When Si(NCO)4 adsorbed on amorphous SiO2 film surface with an areal OH density of 4.1/nm² (A = 1.45 nm² per cell) is calculated with r²SCAN+rVV10 (remark: not checked against measurements; one patch of a glass that a learned potential made; the reference surface relaxed to a lower form; the slab has a lower form), the E_ads of the molecule (negative = bound) is -1.14 eV.
When bis(2,4-dimethylpentadienyl)ruthenium adsorbed on a full inhibitor layer of acetylacetone (enol) (bound by Hacac + NH2* → C5H7O2* + NH3; 3.4 per nm²), less one molecule per cell, on a-Si3N4 with 4.3 NH2/nm² and 4.3 NH/nm² (A = 1.16 nm² per cell) is calculated with optB88-vdW//r²SCAN+rVV10 (remark: not checked against measurements; one patch of a glass that a learned potential made; the slab has a lower form), the E_ads of the molecule (negative = bound) is -1.18 eV.
We ran optB88-vdW//r²SCAN+rVV10 on tetrakis(dimethylamido)hafnium adsorbed on a full inhibitor layer of benzenethiol (bound by PhSH → C6H5* + S* + ½ H2; 1.9 per nm²), less one molecule per cell, on clean Ru(0001) surface (A = 1.57 nm² per cell) (remark: not checked against measurements) and found that its E_ads of the molecule (negative = bound) is -1.51 eV.